crystal & symmetry & theory & average nearest-neighbor distance around Au (CN = 10) [angstrom] \\
\hline
Sc4Pd4AgAu3 & Imm2, #44 & r2SCAN & 2.881 \\